Calculated properties

1. ZrNb7 (P4/mmm), (201) surface: DFT-r2SCAN γ_surf 2.1 J/m2
2. hexagonal AlGaSeTe (#186): r²SCAN+rVV10 magnetic moment 0.0 μB/atom
3. CdGe4Si3O12 (P63): DFT-HSE06 V/N 20 Å^3/atom
4. BaSr8La3O12 (P4/mmm): DFT-r2SCAN difference in reflectivity between polarization directions at a wavelength of 555 nm 1 points